First-principles data

[GGA-PBEsol] Ga3Al2AsSb4 [No. 8], -3% (001) biaxial strain, out-of-plane dimension fixed: calculated bandgap energy = 0.51 eV
[PBE+D3(BJ)] ordered AlP0.25As0.75 [No. 6]: effective mass of electrons = 0.30 m_e
[DFT-LDA] CaMnSO2 [No. 123]: average DOS within approximately ±0.4 eV of the Fermi level = 0.311 states/eV per atom, maximum local spin moment = 2.175 μ_B
[HSE06 hybrid DFT] ordered In0.25Sc0.75N [No. 25], +2% (001) biaxial strain: calculated bandgap energy = 2.38 eV
[PBE+D3] K4HI3 [No. 123]: minimum optical phonon frequency ω_min at the Γ point (imaginary modes negative) = -173.8 cm⁻¹
[rev-vdW-DF2] ordered Sn0.625Ge0.375O [No. 8]: calculated bandgap energy = 1.40 eV
[PET-MAD-S 1.6 (machine-learned potential)] calcium lead zirconium oxide (CaPbZr2O6) [No. 25], pressure: 2.5 GPa: V/N = 14.1 Å³/atom
[GGA-PBE] ZnSnCTe [I212121], -1% biaxial strain in the (001) plane: lattice constant a = 5.321 Å, lattice constant b = 5.438 Å, unit cell dimension c = 12.24 Å, theoretical density = 6.068 g cm⁻³, average distance from each atom to its closest neighbor = 2.293 Å, distance from tin to the closest atom in its first coordination shell = 2.216 Å